Computed values

compound, symmetry, functional, remark, alloy formation enthalpy from the I4/mcm parent compounds KHCl2 and RbHCl2 [meV atom⁻¹]
KRbH2Cl4, I422, HSE06, doubtful: it includes the strain energy of another functional's geometry, 3.030